| formula | symmetry | system | method | result |
|---|---|---|---|---|
| Y3NiAl3 | P-1 | neutral Ni interstitial, 28-atom cell | r2SCAN+rVV10 | density of states within about 0.4 eV of the Fermi level 0.745 states/eV per atom |
| Fe3Sn4 | No. 12 | neutral missing tin atom (site 1 of 2), 28-site supercell | DFT (PBEsol) | density of states within about 0.4 eV of the Fermi level 0.794 states/eV per atom; spin polarisation near the Fermi level 1.43 %; net spin moment of the cell 0.230 μB; largest spin moment on one atom 2.251 μB |
| YScSe2 | No. 160 | - | v2-sregTM | density of states within about 0.4 eV of the Fermi level 0.466 states/eV per atom |
| LaNiO2 | P4/mmm | - | r2SCAN+rVV10 | density of states within about 0.4 eV of the Fermi level 0.131 states/eV per atom; spin polarisation near the Fermi level 50.37 %; largest spin moment on one atom 0.940 μB |